First-principles data

| formula | space group | case | method | result | experimental value |
|---|---|---|---|---|---|
| AgCu2Al3 | P2/m | - | r²SCAN | average volume per atom 14.3 Å³ per atom | - |
| ordered Si0.5Ge0.5 | Pmma, no. 51 | (001) face, 16.8 Å film, hydrogen-capped | vdW-DF2 | calculated band gap E_g 0.94 eV | Si0.5Ge0.5 (alloy, amorphous): optical gap 1.43 eV (film, hydrogenated a-Si,Ge:H, about 50 at.% Ge, magnetron sputtered, Tauc plot) |
| SnPb3SSe2Te | Pmmm, no. 47 | neutral Pb(S), 32-atom cell, from the pure elements | GGA-PBEsol | formation enthalpy 2.59 eV | - |
| ordered PbSe0.5Te0.5 | R-3m, no. 166 | (11-20) face, 8.9 Å film | LDA | VBM depth below vacuum 4.81 eV | - |